Simulation summary

HSE06 gives cubic AgTaO3 (on the lattice of KTaO3) a bulk elastic modulus of 206 GPa.

PET-OMAD-S+D3(BJ) (machine-learned potential) predicts that LiInGeS4 (I-4) has a bulk elastic modulus of 33 GPa.

SevenNet-l3i5 (machine-learned potential) predicts that Sc3RuCoGa4 (P-6) has a bulk elastic modulus of 114 GPa.

PBEsol gives MoPtTi (Cmmm) a bulk elastic modulus of 230 GPa.

PET-MAD-S 1.6 (machine-learned potential) gives ordered CaSe0.25Te0.75 (Cmmm) a bulk elastic modulus of 42 GPa.

MACE-MPA-0 (machine-learned potential) predicts that Ir3Ge4 (R-3m) has a bulk elastic modulus of 155 GPa.

PET-OMat-S (machine-learned potential) predicts that FeAg9Zn2 (P4/mmm) has a bulk elastic modulus of 91 GPa.

SevenNet-l3i5 (machine-learned potential) gives Ni2CoCuSn4 (P-3m1) a bulk elastic modulus of 105 GPa.

SevenNet-0 (machine-learned potential) gives Y2Cu2Ga (Cmmm) a bulk elastic modulus of 67 GPa.

PET-MAD-S 1.6 (machine-learned potential) predicts that Sc2In3AlN6 (P3m1) has a bulk elastic modulus of 206 GPa.

PBEsol gives ScCrC2 (P4/nmm) a bulk elastic modulus of 209 GPa.

PBEsol predicts that Mg2Hg2S3Te (R3m) has a bulk elastic modulus of 51 GPa.

HSE06 gives Au2ZnGa3 (Pn-3m) a bulk elastic modulus of 89 GPa.

HSE06 predicts that MgNi2Al (P4/mmm) has a bulk elastic modulus of 120 GPa.

PET-OMAD-S (machine-learned potential) gives ZrMo2SiC4 (P3m1) a bulk elastic modulus of 194 GPa.

HSE06 gives LaPdGaSi (Cmcm) a bulk elastic modulus of 98 GPa.

PBEsol+D3 predicts that CsClF (I4/mmm) has a bulk elastic modulus of 21 GPa.

r2SCAN predicts that La6C2BiSb (Fm-3m) has a bulk elastic modulus of 66 GPa.

PET-MAD-S 1.6+D3(BJ) (machine-learned potential) predicts that NaMg2InSe4 (Aem2) has a bulk elastic modulus of 40 GPa.

PET-MAD-S 1.6 (machine-learned potential) predicts that GaAlPSb (P3m1) has a bulk elastic modulus of 60 GPa.

PET-OMat-S (machine-learned potential) predicts that Rh7Al (Fm-3m) has a bulk elastic modulus of 228 GPa.

PBEsol gives Li4FeAs2 (Immm) a bulk elastic modulus of 14 GPa.

EAM (force field) gives Mo3Pt5 (Pmm2) a bulk elastic modulus of 209 GPa.

SevenNet-l3i5 (machine-learned potential) gives Pb3Mg3S2Se4 (Cm) a bulk elastic modulus of 29 GPa.

r2SCAN predicts that BiOF (R-3m) has a bulk elastic modulus of 79 GPa.

PBEsol predicts that MgAg2ZrSe4 (I-4) has a bulk elastic modulus of 53 GPa.

MACE-MPA-0 (machine-learned potential) predicts that Cd2Zn2Hg2S3Se3 (P1) (P1 order with 75% unlike pairs) has a bulk elastic modulus of 48 GPa.

LDA predicts that B2 PdAl (Pm-3m) (on the lattice of PdGa) has a bulk elastic modulus of 170 GPa.

SevenNet-0 (machine-learned potential) gives Ti4Al3 (P6/mmm) a bulk elastic modulus of 111 GPa.

PBEsol predicts that BaMgAg2Au3 (C2) has a bulk elastic modulus of 81 GPa.

r2SCAN+D3(BJ) predicts that ZrSe2 (R-3m) (on the lattice of SnSe2) has a bulk elastic modulus of 30 GPa.

PET-OMat-S (machine-learned potential) gives CaFeSb2O6 (R3) a bulk elastic modulus of 70 GPa.